Calculated properties

## RbMnThS4 (#2)
r2SCAN+rVV10 results
energy above hull: 90 meV/atom
cohesive energy: 4.88 eV/atom
density: 4.58 g/cm³
formation energy with spin-orbit coupling: -1.603 eV/atom

## Zr2AuIn (I4/mmm)
r²SCAN results
states at the Fermi level: 0.72 per eV per atom

## K2OsCOBr5 (Pnma)
HSE06 results
sizes of the largest moments within atomic spheres (Os): 0.45 μB

## Zr2Ag3Al2 (#65)
r²SCAN results
electrons per atom (filled shells, Zr 4d): 3.2
band centre from the Fermi level (filled shells, Zr 4d): -2.09 eV
electrons per atom (filled shells, Ag 4d): 9.8
band centre from the Fermi level (filled shells, Ag 4d): -4.85 eV
electrons per atom (filled shells, Al 3p): 2.3
band centre from the Fermi level (filled shells, Al 3p): -3.30 eV

## BaThV2O8 (P-3m1)
HSE06 results
theoretical band gap: 5.2 eV

## Ba3Pd4Al4 (#63)
r²SCAN results
mean Bader basin volume (Ba): 28.7 Å³
mean Bader basin volume (Pd): 33.8 Å³
mean Bader basin volume (Al): 11.7 Å³

## ZrMnCoP2 (#119)
r²SCAN results
states at the Fermi level per eV per atom of its element (Zr 4d): 0.68
states at the Fermi level per eV per atom of its element (Mn 3d): 0.95
states at the Fermi level per eV per atom of its element (Co 3d): 0.41
states at the Fermi level per eV per atom of its element (P 3p): 0.072

## Ba4YIr3O12 (#12)
r²SCAN results
field gradient Vzz (Y): 0.98 ×10²¹ V/m²
field gradient's asymmetry (Y): 0.14

## MgIn2 (C2/m)
r²SCAN results
reflectance (450 nm): 90 %
reflectance (550 nm): 90 %
reflectance (633 nm): 90 %
reflectance (650 nm): 90 %

## SmIr2Ge2 (#129)
r²SCAN results
permittivity at 633 nm (ε1): 0.05
permittivity at 633 nm (ε2): 16

## C4H4N4O (#14)
r2SCAN+rVV10 results
electron effective mass: 10.00 electron masses

## InRuO4 (P21/c)
r2SCAN with spin–orbit coupling results
magnetic anisotropy constant: 0.69 MJ/m³
magnetic anisotropy energy: 0.30 meV per magnetic atom